{"formula": "cubic SrF₂ (110)/hexagonal InGaO₃ (11-20)", "xc": "r2SCAN+rVV10 with HSE06 band edges", "band offset VBM(SrF₂) − VBM(InGaO₃) [eV]": -2.15, "band offset CBM(SrF₂) − CBM(InGaO₃) [eV]": 3.63}
{"formula": "cubic ZnSe (110) deposited on cubic Ba₂MgWO₆ (100), lattice match 3", "xc": "r2SCAN+rVV10", "work of separation per unit area [J/m²]": 0.656, "shortest interatomic distance across the interface [angstrom]": 1.88, "interface dipole (ID) [eV]": 1.96}